DFT results

When CsKMgPb (space group P21/m) is calculated with LAK, the calculated HOMO-LUMO gap is 0.158 eV. When Si substituting for Ga (Si(Ga)) in In3GaP2Sb2 (space group P1) (on 1 of 4 sublattice sites) is calculated with mBEEF, the calculated HOMO-LUMO gap is 0.000 eV.